{"compound": "HfZrO4", "space_group": "#4", "system": "potassium substitutional on zirconium, ordered phase of the alloy", "method": "DD-RSH-CAM", "nearest-neighbor K-O distance (charge state -3) [Å]": 2.30, "off-centre displacement of the K atom at charge -3 [Å]": 0.09}
{"compound": "ceria (CeO2)", "space_group": "Fm-3m", "system": "K on Ce's site", "method": "HSE06", "nearest-neighbor K-O distance (charge state +1) [Å]": 2.60, "off-centre displacement of the K atom at charge +1 [Å]": 0.18, "nearest-neighbor K-O distance (charge state -1) [Å]": 2.56, "off-centre displacement of the K atom at charge -1 [Å]": 0.09, "nearest-neighbor K-O distance (charge state -3) [Å]": 2.58, "off-centre displacement of the K atom at charge -3 [Å]": 0.00}